DFT results

## 10H-zinc(II) sulfide, uniaxial [11-20] strain of +3%
Stillinger-Weber (force field) results
strain energy per atom: 3.456 meV atom⁻¹
σ_uniaxial (tensile > 0): 2.077 GPa

## KS3Ta in R3m, under an applied pressure of 2 GPa
r2SCAN results
calculated smallest direct gap: 1.832 eV

## Cu3FeSb2 in P4mm
r2SCAN results
mean density of states in a window of roughly ±0.2 eV centred on EF: 0.413 states/eV per atom
spin polarization near the Fermi level: -30.11 %
largest single-site spin moment (m_max): 2.940 μ_B

## germanium monoselenide, nanosheet, same cell size and shape as GeS
LDA results
ionization potential (IP): 3.8 eV

## InB3N2As2 in Imm2
r²SCAN+D3(BJ) results
calculated smallest direct gap: 1.244 eV

## CrN2Nb in R-3m
SevenNet-l3i5 (machine-learned potential) results
K0: 225 GPa

## GaMgO4Sc in R3m
BLYP results
conduction-band effective mass: 0.44 m₀

## AlGa3N4 in Cm
GFN1-xTB (tight binding) results
atomic volume: 13 Å³/atom

## ScBiAl2O6 in R3, -0.8% uniaxial strain along [0001]
PBE results
calculated energy band gap: 3.0 eV

## Al4Au4BaZr in P4mm
LDA results
remark: doubtful: it includes the strain energy of another functional's geometry
E_f: -0.6 eV per atom

## In2B3PSb4 in R3m
PW91 results
mean density of states in a window of roughly ±0.2 eV centred on EF: 0.359 states/eV per atom

## Al3CuNiRh in Cmcm
r2SCAN results
mass density: 6.542 g/cm3
mean nearest-neighbour distance: 2.463 Å
lattice parameter a: 4.251 Å
b lattice parameter: 8.497 Å
lattice constant c: 8.604 Å
mean distance between the rhodium site and the 14 closest atoms: 2.741 Å